First-principles data

| Formula | Case | Method | Remark | Result |
|---|---|---|---|---|
| gas-phase oxidative-addition pathway from Pt(CH3)2(CO)2 + NH3 to PtH(CH3)2(NH2)(CO)2 | - | ωB97M-V//ωB97X-D3(BJ) | this method missed its lab check on activation energies | enthalpy barrier at 298 K with respect to the free reactants on the singlet potential energy surface 277.6 kJ mol⁻¹ |
| gas-phase reaction TaEt5 + NH3 → TaEt4(NH2) + C2H6 | - | ωB97M(2)//PBE0-D3(BJ) | not checked against measurements; the barrier from the reactants' complex may be much higher | one-step enthalpic barrier at 298 K, measured from the isolated reactants 42.0 kJ mol⁻¹ |
| the gas-phase reaction Sb(NEtMe)3 + NH3 → Sb(NH2)(NEtMe)2 + HNEtMe | - | ωB97M(2)//PBE0-D3(BJ) | not checked against measurements; the barrier from the reactants' complex may be much higher | one-step enthalpic barrier at 298 K, measured from the isolated reactants 79.4 kJ mol⁻¹ |
| the gas-phase reaction MoOF4 + HOSiH2OSiH2OH → MoO(OSiH2OSiH2OH)F3 + HF | second reactant: a molecular model of a pair of neighbouring silanols; surface modeled: silica | PBE0-D3(BJ)//ωB97X-D3(BJ) | not checked against measurements; a proton relay through the neighboring OH wasn't searched, and can be far lower | enthalpy barrier at 298 K with respect to the free reactants on the singlet potential energy surface -1.5 kJ mol⁻¹ |
| the gas-phase protolysis Al(CH3CH(CH3)O)(CH3)2 + HCOOH → Al(CH3CH(CH3)O)(HCOO)(CH3) + CH4 | - | r2SCAN-D4//ωB97X-D3(BJ) | the same calculation in ωB97M-V missed its lab check on activation energies | enthalpy barrier at 298 K with respect to the free reactants on the singlet potential energy surface -84.8 kJ mol⁻¹ |
| the gas-phase reaction B(tBu)3 → BH(tBu)2 + Me2C=CH2 | - | ωB97M-V//PBE0-D3(BJ) | this method missed its lab check | ΔH^‡(298 K), single step 125.0 kJ mol⁻¹; one-step free-energy barrier, ΔG‡, at T = 298 K and p = 1 bar 127 kJ mol⁻¹; one-step free-energy barrier, ΔG‡, at T = 500 K and p = 1 bar 128 kJ mol⁻¹; one-step free-energy barrier, ΔG‡, at T = 700 K and p = 1 bar 128 kJ mol⁻¹ |
| the gas-phase reaction WOBr4 + NH3 → WOBr3(NH2) + HBr | - | ωB97M-V | not checked against measurements; the program warned about an electronic state; the barrier from the reactants' complex may be much higher | one-step enthalpic barrier at 298 K, measured from the isolated reactants 60.9 kJ mol⁻¹; one-step Gibbs activation energy at 298 K and 1 bar with respect to the free reactants 105 kJ mol⁻¹; one-step Gibbs activation energy at 500 K and 1 bar with respect to the free reactants 135 kJ mol⁻¹; one-step Gibbs activation energy at 700 K and 1 bar with respect to the free reactants 166 kJ mol⁻¹; entropy change from separated reactants to the transition state of one step (298 K, 1 bar) -147 J/(mol K) |
| gas-phase reaction BH2(NiPr2) → BH2(NHiPr) + propene | - | PBE0-D3(BJ) | not checked against measurements | ΔH^‡(298 K), single step 333.8 kJ mol⁻¹; single-step entropy of the transition state relative to the reactants at 298 K and 1 bar 22 J/(mol K) |
| gas-phase reaction NiF2 + H2 → NiHF + HF | - | PBE0-D3(BJ) | not checked against measurements; the saddle lies below the separated products; oxidative addition wasn't searched | one-step enthalpic barrier at 298 K, measured from the isolated reactants 67.0 kJ mol⁻¹; entropy change from separated reactants to the transition state of one step (298 K, 1 bar) -89 J/(mol K) |
| the gas-phase reaction Pd(acac)2 + HF → PdF(acac) + Hacac | acac: acetylacetonato | PBE0-D3(BJ) | not checked against measurements; the saddle lies below the separated products; the barrier from the reactants' complex may be much higher | one-step enthalpic barrier at 298 K, measured from the isolated reactants 62.8 kJ mol⁻¹; entropy change from separated reactants to the transition state of one step (298 K, 1 bar) -126 J/(mol K) |
| gas-phase oxidative-addition pathway from W(CO)5 + CH3CH2I to W(C2H5)I(CO)5 | - | ωB97M-V//ωB97X-D3(BJ) | this method missed its lab check on activation energies; backside and radical paths weren't searched | enthalpy barrier at 298 K with respect to the free reactants on the singlet potential energy surface 49.4 kJ mol⁻¹ |
| gas-phase oxidative-addition pathway from Mo(CO)5 + HCl to MoHCl(CO)5 | - | PBE0-D3(BJ)//ωB97X-D3(BJ) | the same calculation in ωB97M-V missed its lab check on activation energies; part of the path wasn't followed, so the barrier may be higher | enthalpy barrier at 298 K with respect to the free reactants on the singlet potential energy surface -7.7 kJ mol⁻¹ |